First-principles data

With GAM, we obtain for Br at the S position (Br_S) (next to 2 Cu and 2 Ge) in Cu₂GeS₃ (space group Imm2) (substitution level 1/15) a density of states within about 0.4 eV of the Fermi energy of 0.184 states/eV per atom.
With HSE06 hybrid DFT, we obtain for Hf₆ZrNbN₈ (space group P3m1) a density of states within about 0.4 eV of the Fermi energy of 0.190 states/eV per atom.
With BEEF-vdW, we obtain for Zr₄RhGe (space group I422) a density of states within about 0.4 eV of the Fermi energy of 1.015 states/eV per atom.
With DFT (PBEsol), we obtain for Ca₂MgNi₂ (space group C2/m) a density of states within about 0.4 eV of the Fermi energy of 0.492 states/eV per atom.
Calculations on a neutral La antisite on the Au site (La_Au) (next to 3 Au) in La₂Au₃Cu (space group Pmm2) (supercell of 24 atoms) with DFT (PBEsol) yield a density of states within about 0.4 eV of the Fermi energy of 0.727 states/eV per atom.
Calculations on KAg3F6 (space group Cmmm) with HLE17 yield a density of states within about 0.4 eV of the Fermi energy of 0.432 states/eV per atom.
Calculations on Co₄NiCu (space group P3m1) with BLYP yield a density of states within about 0.4 eV of the Fermi energy of 0.953 states/eV per atom, a spin polarization P close to the Fermi level of -60.29 % and a largest local spin magnetic moment μ_spin of 1.617 Bohr magnetons.
Calculations on I at the Se position (I_Se) (site 2 of 4) in 4Hc-TaSe₂ (substitution level 1/24) with HSE06+D3(BJ) yield a density of states within about 0.4 eV of the Fermi energy of 0.535 states/eV per atom.
With r2SCAN meta-GGA, we obtain for Pb substituting for Sn (site 3 of 4) in La3Ru2Sn7 (space group P2/m) (1 in 14) a density of states within about 0.4 eV of the Fermi energy of 0.589 states/eV per atom.
With DFT (PBEsol), we obtain for Ti₂VGe₂ (space group P4/mbm) a density of states within about 0.4 eV of the Fermi energy of 0.651 states/eV per atom.
With r2SCAN meta-GGA, we obtain for CoPdPt₂Se₆ (space group R3̄) a density of states within about 0.4 eV of the Fermi energy of 0.371 states/eV per atom, a shear modulus (VRH average) of 22.08 GPa, an E_Hill of 59.48 GPa, an elastic tensor component C11 of 147.6 GPa, an elastic tensor component C12 of 60.41 GPa and an elastic tensor component C13 of 42.28 GPa.
With HSE06 hybrid DFT, we obtain for a neutral Au vacancy (V_Au) in AuCu₃ (space group I4/mmm) (supercell of 32 atoms) a density of states within about 0.4 eV of the Fermi energy of 0.240 states/eV per atom.